First-principles data

At the r2SCAN+U and HSE06 level, monoclinic SnMn₂F₈ in C2/m, No. 12 shows a static dielectric constant of 10.3.

At the HSE06 with spin–orbit coupling level, orthorhombic Al₅P₃Se₃ in Pmm2, No. 25 shows a undoped Seebeck coefficient with scattering by density of states (900 K) of -768 μV/K.

At the HSE06 with spin–orbit coupling level, holes in Cu2CdGeTe2S2 in Fmm2 shows a highest power factor over relaxation time (with a coefficient of at least 100 microvolt per K, 300 K) of 11 ×10¹⁰ W/(m K² s).

According to r2SCAN meta-GGA, trigonal Ir₂Ba₅O₉ in P321, No. 150 has an energy above hull of 0.0 meV/atom, a cohesive energy of 5.35 eV/atom, a density of 7.60 g/cm³ and a formation energy with spin-orbit coupling of -2.243 eV/atom.

According to r2SCAN meta-GGA, orthorhombic TaCu₃Te₂S₂ in Cmm2, No. 35 (remark: signs depend on the cell's orientation) has a Pockels coefficient (r51) of -1.65 pm/V, a Pockels coefficient (r33) of 1.51 pm/V, a Pockels coefficient (r13) of -1.02 pm/V, a Pockels coefficient (r23) of 0.28 pm/V and a Pockels coefficient (r42) of 0.17 pm/V.

According to r2SCAN+rVV10, monoclinic Au₂Tl₂P₂Se₆ in C2/m, No. 12 has a mean phonon frequency (Tl) of 36 cm-1, a mean phonon frequency (Au) of 73 cm-1, a mean phonon frequency (P) of 372 cm-1 and a mean phonon frequency (Se) of 135 cm-1.

According to r2SCAN+rVV10, orthorhombic InZnYSe₃ in Cmcm, No. 63 (remark: without LO-TO splitting) has a highest zone-center phonon of 234 cm⁻¹.

At the r2SCAN meta-GGA level, orthorhombic RhPtAgO₄ in Imma, No. 74 (T = 600 K) shows a frequency below which heat is carried in 100 nm grains (50%) of 144 cm-1 and a frequency below which heat is carried in 100 nm grains (90%) of 313 cm-1.

At the r2SCAN with spin–orbit coupling level, hole-type charge carriers in cubic ordered GaAs₀.₈₇₅P₀.₁₂₅ in F4̄3m, No. 216 shows a Seebeck coefficient at 300 K (doping 1e+18 per cm³) of 437 μV/K, a Seebeck coefficient at 300 K (doping 1e+19 per cm³) of 246 μV/K, a Seebeck coefficient at 300 K (doping 1e+20 per cm³) of 101 μV/K and a Seebeck coefficient at 300 K (doping 1e+21 per cm³) of 41 μV/K.

At the r2SCAN+rVV10 level, orthorhombic MgSrBaP₂ in Cmc2₁, No. 36 (T = 300 K) shows a lattice thermal conductivity of 3.3 W/(m K), an isotopically pure lattice thermal conductivity of 3.3 W/(m K), a lattice thermal conductivity in 100 nm grains of 2.1 W/(m K), a lattice thermal diffusivity of 2.4 mm²/s, an isochoric heat capacity of 1.37 MJ/(m³ K) and a heat capacity weighted anharmonic linewidth percent of frequency of 1.5.

At the r2SCAN meta-GGA level, Ga7AlP8 in F-43m shows a rms displacement along one axis (Al, 0 K) of 5.0 pm, a rms displacement along one axis (Al, 300 K) of 8.1 pm, a rms displacement along one axis (P, 0 K) of 4.6 pm, a rms displacement along one axis (P, 300 K) of 7.6 pm, a rms displacement along one axis (Ga, 0 K) of 4.2 pm and a rms displacement along one axis (Ga, 300 K) of 8.2 pm.

According to r2SCAN+rVV10, tetragonal CsAlN₄H₈ in P4/n, No. 85 has a highest phonon frequency of 3561 cm-1, a mean phonon frequency of 1103 cm-1, a Debye temperature of the mean phonon frequency of 2116 K, a widest phonon gap of 1844 cm-1, a zero point energy of 205.1 meV/atom and an isochoric specific heat at 298 K of 0.798 J/(g K).

According to r2SCAN+U+rVV10, hexagonal VCsBr₃ in P6₃/mmc, No. 194 (T = 300 K) has a lattice thermal conductivity (a) of 0.56 W/(m K), a lattice thermal conductivity (b) of 0.56 W/(m K) and a lattice thermal conductivity (c) of 2.0 W/(m K).

At the HSE06 with spin–orbit coupling level, hole-type charge carriers in monoclinic BiLu₃O₃ in C2/m, No. 12 shows a highest power factor over relaxation time (300 K) of 19 ×10¹⁰ W/(m K² s), a highest power factor over relaxation time (600 K) of 43 ×10¹⁰ W/(m K² s) and a highest power factor over relaxation time (900 K) of 66 ×10¹⁰ W/(m K² s).

At the r2SCAN meta-GGA level, breathing pyrochlore Cr₄GaCuS₈ shows a highest phonon frequency of 398 cm-1, a mean phonon frequency of 251 cm-1, a Debye temperature of the mean phonon frequency of 481 K, a widest phonon gap of 0 cm-1, a zero point energy of 46.7 meV/atom and an isochoric specific heat at 298 K of 0.511 J/(g K).

At the r2SCAN meta-GGA level, C15 Mo₂Zr (remark: without LO-TO splitting) shows a highest zone-center phonon of 320 cm⁻¹.